Calculated properties

[DFT (r2SCAN)] Hf₆IrBi₂ [P6̄2m]: interband ε2 at 3 eV = 14, interband ε2 at 5 eV = 13